reaction Al(acac)(CH3)2* → Al(CH3)2* + acac* on Al/Cu-terminated η2-CuAl(001) (axes b < c < a), acac: acetylacetonate by rev-vdW-DF2 (remark: this method missed its lab check; only an estimate, as no saddle converged) => activation barrier from the adsorbed reactant 1.37 eV, energy of the transition state relative to the gas-phase reactant -0.84 eV
CH2NN(ads) → CH2(ads) + N2(ads) on Pt(111) by rev-vdW-DF2 (remark: this method missed its lab check) => activation barrier from the adsorbed reactant 0.44 eV
CH3CH2I* → CH3CHI* + H* on Rh(111) already carrying 3.0 × 10¹⁴ PF3/cm², 1.01 nm² cell by RPBE//rev-vdW-DF2 (remark: the barrier may be too high, as the path starts above the reactants' lowest state; only an estimate, as no saddle converged; a reactant or product has no intact minimum; further bonds break past the saddle) => activation barrier from the adsorbed reactant 1.36 eV
the reaction cyclo[CH2CH2CHCHCH]* → CpH* + H* on Si-terminated Mo5Si3(110) by RPBE//rev-vdW-DF2 => activation barrier from the adsorbed reactant 0.69 eV
SiICH2CHCH2* → CH2CHCH2* + SiI* on Co/Si-terminated CoSi2(110) by rev-vdW-DF2 (remark: this method missed its lab check; the surface itself rearranges) => activation barrier from the adsorbed reactant 0.95 eV
surface reaction H2O_ads → OH_ads + H_ads on Ir(111) with 7.8 × 10¹⁴ cm⁻² of preadsorbed Cl, 1.03 nm² cell by rev-vdW-DF2 (remark: this method missed its lab check on clean surfaces' barriers; the layer rearranges into a higher form than its reference, and a lower one may exist; the search may have missed a lower arrangement of the layer) => activation barrier from the adsorbed reactant 1.52 eV, reverse activation barrier from the separately adsorbed products 0.37 eV, energy of the transition state relative to the gas-phase reactant 0.69 eV, energy of the transition state less that on the clean surface, both relative to the gas 0.43 eV
N2H4* → NH2NH* + H* on Mo(110) already carrying 4.5 × 10¹⁴ N(CH3)2/cm², 1.12 nm² cell by r2SCAN+rVV10//rev-vdW-DF2 (remark: the same calculation in rev-vdW-DF2 missed its lab check on clean surfaces' barriers; the layer rearranges into a higher form than its reference, and a lower one may exist) => activation barrier from the adsorbed reactant 0.43 eV, reverse activation barrier from the separately adsorbed products 1.81 eV, energy of the transition state less that on the clean surface, both relative to the gas 0.95 eV
surface reaction SiH2I2(ad) → SiHI2(ad) + H(ad) on the Si termination of C54-TiSi2(111) in the presence of 5.9 preadsorbed I atoms per nm², 1.36 nm² cell by rev-vdW-DF2 (remark: this method missed its lab check on clean surfaces' barriers; the layer has a lower arrangement that the search missed; the surface itself rearranges; only an estimate, as no saddle converged) => activation barrier from the adsorbed reactant 1.25 eV, energy of the transition state relative to the gas-phase reactant 0.73 eV
the reaction Ru(Me-amd)2(CO)2* → Ru(Me-amd)2(CO)* + CO* on Ru(0001) precovered with 1.3 Me-amd per nm², 1.59 nm² cell, Me-amd: N,N'-dimethylacetamidinate by rev-vdW-DF2 (remark: this method missed its lab check on clean surfaces' barriers; the search may have missed a lower arrangement of the layer) => activation barrier from the adsorbed reactant 0.22 eV, energy of the transition state relative to the gas-phase reactant -4.04 eV
reaction Hf(N(CH3)2)4* → Hf(N(CH3)2)3* + N(CH3)2* on Si-terminated HfSi(210) (axes b < c < a) by rev-vdW-DF2 (remark: this method missed its lab check) => activation barrier from the adsorbed reactant 0.44 eV, energy of the transition state relative to the gas-phase reactant -2.36 eV
the reaction Ru(dmbd)(CO)3* → Ru(CO)3* + dmbd* on Al-terminated RuAl(100) precovered with 16.1 H per nm², 1.61 nm² cell, dmbd: 2,3-dimethylbutadiene by r2SCAN+rVV10//rev-vdW-DF2 (remark: the same calculation in rev-vdW-DF2 missed its lab check on clean surfaces' barriers; DFT didn't follow the whole path) => activation barrier from the adsorbed reactant 0.36 eV, energy of the transition state relative to the gas-phase reactant -2.44 eV
reaction AlH(CH3)2* → AlH(CH3)* + CH3* on Al-terminated γ-TiAl(110) precovered with 4.4 N(CH3)2 per nm², 1.37 nm² cell by RPBE//rev-vdW-DF2 (remark: the layer rearranges into a higher form than its reference, and a lower one may exist; an adsorbed state may be short-lived; only an estimate, as no saddle converged; further bonds break past the saddle; the reactant is unbound in this method, so this means little) => activation barrier from the adsorbed reactant 0.56 eV
AlH3F(ads) → AlH2F(ads) + H(ads) on Al-terminated D023-ZrAl3(110) by rev-vdW-DF2 (remark: this method missed its lab check; the saddle is mainly another motion than the bond's breaking) => activation barrier from the adsorbed reactant 0.09 eV
splitting of adsorbed C2 into 2 adsorbed carbon atoms on the aluminum-terminated (10-11) face of Ni2Al3 by r2SCAN+rVV10//rev-vdW-DF2 (remark: the same calculation in rev-vdW-DF2 missed its lab check; the saddle has no imaginary mode on a rigid slab; a much lower path may exist) => activation barrier from the adsorbed reactant 1.98 eV
reaction HCl* → Cl* + H* on Ru/Si-terminated CsCl-type RuSi(110) precovered with 6.2 P per nm², 0.97 nm² cell by optB88-vdW//rev-vdW-DF2 (remark: the same calculation in rev-vdW-DF2 missed its lab check on clean surfaces' barriers) => activation barrier from the adsorbed reactant 0.25 eV, energy of the transition state relative to the gas-phase reactant -0.06 eV
HI(ad) → H(ad) + I(ad) on the Si-terminated tetragonal MoSi2(112) slab pre-dosed with 6.5 I per nm², 1.24 nm² cell by optB88-vdW//rev-vdW-DF2 (remark: the same calculation in rev-vdW-DF2 missed its lab check on clean surfaces' barriers; the surface itself rearranges; the layer has a lower arrangement that the search missed) => activation barrier from the adsorbed reactant 0.40 eV
reaction NiCp(NO)* → Ni(cyclo[CCHCHCHCH])(NO)* + H* on Ni/Si-terminated NiSi(111) precovered with 2.6 H per nm², 1.16 nm² cell by RPBE//rev-vdW-DF2 (remark: the layer rearranges into a higher form than its reference, and a lower one may exist) => activation barrier from the adsorbed reactant 1.57 eV, energy of the transition state relative to the gas-phase reactant 1.05 eV, energy of the transition state less that on the clean surface, both relative to the gas 0.45 eV
the reaction CH3CCHCCH3* → CH3CCHCCH2* + H* on Al-terminated NiAl(100) by r2SCAN+rVV10//rev-vdW-DF2 (remark: the same calculation in rev-vdW-DF2 missed its lab check) => activation barrier from the adsorbed reactant 1.26 eV
Al(CH3)2Cl(ads) → Al(CH3)Cl(ads) + CH3(ads) on Al3Ta(110) (Al termination, F precoverage 15.1 nm⁻²), 1.4 nm² cell by rev-vdW-DF2 (remark: this method missed its lab check on clean surfaces' barriers; the surface itself rearranges; the layer rearranges into a lower form than its reference; the layer has a lower arrangement that the search missed; the saddle has no imaginary mode on a rigid slab; counts from the reactant's rearranged layer; the search may have missed a lower arrangement of the layer; may include a further rebuilding of the surface) => activation barrier from the adsorbed reactant 1.98 eV
the reaction RhCl3* → RhCl2* + Cl* on Si-terminated MnP-type RhSi(011) (axes b < a < c) precovered with 7.6 CH3 per nm², 1.58 nm² cell by RPBE//rev-vdW-DF2 (remark: the layer rearranges into a higher form than its reference, and a lower one may exist; the search may have missed a lower arrangement of the layer; the reactant is unbound in this method, so this means little) => activation barrier from the adsorbed reactant 0.12 eV
SiCl4* → SiCl3* + Cl* step on Si-terminated Mo3Si(110) at a N(CH3)2 precoverage of 3.7 nm⁻², 1.35 nm² cell by rev-vdW-DF2 (remark: this method missed its lab check on clean surfaces' barriers; the search may have missed a lower arrangement of the layer; DFT didn't follow the whole path) => activation barrier from the adsorbed reactant 1.16 eV, energy of the transition state relative to the gas-phase reactant 0.85 eV
adsorbed CH3CCH → adsorbed CH3CC + adsorbed H on θ-CuAl2(101) with Al/Cu termination by r2SCAN+rVV10//rev-vdW-DF2 (remark: the same calculation in rev-vdW-DF2 missed its lab check) => activation barrier from the adsorbed reactant 1.72 eV, energy of the transition state relative to the gas-phase reactant -0.41 eV
the reaction TiCl4* → TiCl3* + Cl* on Al-terminated Al3Ti(110) precovered with 5.7 C2H5 per nm², 1.4 nm² cell by r2SCAN+rVV10//rev-vdW-DF2 (remark: the same calculation in rev-vdW-DF2 missed its lab check on clean surfaces' barriers; the program warned about an electronic state; the layer rearranges into a higher form than its reference, and a lower one may exist; only an estimate, as no saddle converged) => activation barrier from the adsorbed reactant 1.04 eV, energy of the transition state relative to the gas-phase reactant 0.65 eV
the reaction CH3N(C)CHCNC* → CH3N(C)CHC* + CN* on Co(0001) by rev-vdW-DF2 (remark: this method missed its lab check) => activation barrier from the adsorbed reactant 0.48 eV